Task: estimate the DFT-LDA result for Zr$_4$ZnGaC$_2$ [No. 187].
Answer: DOS near E$_F$ (about ±0.2 eV) 0.637 states/eV per atom